First-principles data

At the revPBE level, 1T-VSe2 (P-3m1) (remark: in its own antiferromagnetic order) shows a magnetic moment per atom of 0.00 μB per atom.

According to AM05, zinc-blende AlAs (F-43m) has a lattice constant a of 5.682 angstrom. When it is measured, a = 5.66 Å (zincblende, 291 K).

According to rVV10, MgBr₂ (magnesium bromide) (P3̄m1) has a lattice constant a of 3.875 angstrom and a c of 6.234 angstrom. Measurements on it find a = 3.818, c = 6.202 Å (hexagonal).

At the PBE+D3 level, K₂Mo₃O₁₀ (potassium molybdenum oxide) (C2/c) shows a high-frequency dielectric constant of 3.29.